Calculated properties

bare, unpassivated (110) RuAl, surface Ru atom (bonded to H, 6 Al and 4 Ru, and to C and Ru of the adsorbate; 0.2 Å above the adsorbate-free surface's top heavy atom) beside intact adsorbed (2,4-dimethylpentadienyl)(ethylcyclopentadienyl)ruthenium, surface coverage 1.00 nm⁻²
functional: RPBE ΔSCF on r²SCAN+rVV10 geometries
remark: its lab check passed, but had no case like this; partly dissociated, with a bond stretched by over 18%
binding energy offset of the ruthenium 3d5/2 photoemission peak from the substrate's own peak: 0.45 eV

bare C54-phase TiSi2(001), Ru atom (bonded to 4 C, and to 2 Si and 2 Ti of the surface) of intact adsorbed RuCp2, surface coverage 0.64 nm⁻²
functional: RPBE ΔSCF on r²SCAN+rVV10 geometries
remark: not checked against measurements; the thin slab distorts; the surface is metastable, as it has a lower form; partly dissociated, with a bond stretched by over 18%; a bond of the surface opens; less sure for a transition metal in a compound
core-level Ru 3d5/2 binding-energy shift (relative to Ru bonded to 10 C in gaseous RuCp2, after adding the adsorbate-free surface's work function): -2.76 eV